A sheet of TiSnTaSe6 was studied in optB88-vdW (remark: doubtful), where its E_vac − E_F equals 5.72 eV. Within PBEsol, a two-dimensional structure of TiSnS₄ is found to have an E_vac − E_F of 6.37 eV.